We ran ωB97M-V/SMD//B3LYP-D4 with no outer waters on aqueous-phase [Co(C2H3O2)(H2O)5]+ (octahedral, quartet, ligand bound by 1 carboxyl O; ligand, in any protonation state: acetate) and found that its Co-O(carboxyl) bond order (Wiberg) is 0.21, its lowest Wiberg index between cobalt and an aqua ligand is 0.15 and its greatest Co–O_w Wiberg index among the water ligands is 0.17.